DFT results

TiWCr₂N₂ (P4mm), (110) facet, 6.2 Å film; PBEsol; work function: 4.12 eV
copper diselenide (CuSe₂), slab cut parallel to the (101̄0) plane, about 10 Å thick, with Te for the outermost Se; PBEsol; work function: 4.68 eV
Ta₂Te₃, S atom occupying a Te lattice site (site 2 of 3) in a sheet, 1 in 18; HSE06 (remark: doubtful); work function: 4.99 eV
Hf₂Ni₂Sn (P4₂/mnm), (100) facet, 14.0 Å film; r²SCAN; work function: 3.83 eV
Ta₂WS₅Se (Cm), two-dimensional structure, 2 layers; rVV10 (remark: doubtful); work function: 5.86 eV
Ti₂V₃Si₄ (P2₁/c), (010) facet, 12.8 Å film; vdW-DF3-opt2; work function: 4.12 eV
Pu₂TaRh₉ (P3̄m1), (0001) facet, 20.4 Å film; r²SCAN; work function: 3.95 eV
Sc6Al2O (Fm-3m), (111) surface, 10.1 Å film; r2SCAN+rVV10; work function: 3.94 eV
HfPt₂Au (P4/mmm), (110) facet, 9.7 Å film; PBEsol; work function: 4.85 eV
Ir₆Al₂B, slab cut parallel to the (111) plane, about 9 Å thick (on the ordered crystal's own axes); LDA; work function: 5.69 eV
Mn₄CoAl₅ (P4/mmm), (110) facet, 7.8 Å film; PBEsol; work function: 4.68 eV
LaYAgZn (P4mm), (110) facet, 7.7 Å film; HISS+SOC; work function: 3.22 eV
Zr₂Pt₂Ga (C2/c), (010) facet, 11.2 Å film; r²SCAN; work function: 3.76 eV
RuRh4Pt4, (100) film, about 8 Å thick (on the ordered crystal's own axes); HSE06; work function: 4.53 eV
HfTiSi (P6̄2m), (101̄0) facet, 6.0 Å film; HSE06; work function: 4.00 eV
MgHf₂S₄ (C2/m), (001) facet, 11.0 Å film; r²SCAN; work function: 4.81 eV